DFT results

According to PBEsol, germanium at the chromium position in C15 NbCr<sub>2</sub> [Fd-3m, cubic] (1 in 16) has an energy of substitution of -1.23 eV.
At the r2SCAN level, rhombohedral Sr<sub>3</sub>Li<sub>2</sub>AuSn<sub>3</sub> [R32, rhombohedral] shows a near-Fermi-level density of states (DOS, window half-width ≈ 0.4 eV) of 0.289 states/eV per atom.
According to HSEsol, Co substituting for In in InBi [P4/nmm] (1 in 16) has a near-Fermi-level density of states (DOS, window half-width ≈ 0.4 eV) of 0.375 states/eV per atom.
At the HSE12s level, a (100) film of K<sub>2</sub>CdSiTe<sub>4</sub> (about 13 Å thick (on the ordered crystal's own axes)) shows a computed band-gap energy of 2.00 eV.
According to DD-RSH-CAM+SOC, a neutral Te-on-S antisite (site 1 of 2) in Mo3S3SeTe2 [Cm] (36-atom cell) has a computed largest gap near E<sub>F</sub> of 1.091 eV and a computed ε(lowest unoccupied) − ε(highest occupied) of 1.091 eV.
At the PET-OMat-S (machine-learned potential) level, triclinic MoCo<sub>3</sub>Si<sub>3</sub>Ge [P1, triclinic] shows a transverse acoustic velocity v<sub>T</sub> in polycrystalline form of 3.326 km/s and a θ<sub>D</sub> from the mean sound velocity of 477.1 K.
According to PBEsol, antimony at the bismuth position (next to 4 Bi and 4 La) in hexagonal LaGaBi<sub>2</sub> [P6/mmm, hexagonal] (1 in 24) has a near-Fermi-level density of states (DOS, window half-width ≈ 0.4 eV) of 0.328 states/eV per atom.
According to HISS+SOC, the (010) surface of Cu2CdGeS3Te [Cm] (11.9 Å film) has a computed lowest direct band-gap energy E<sub>dir</sub> of 2.376 eV.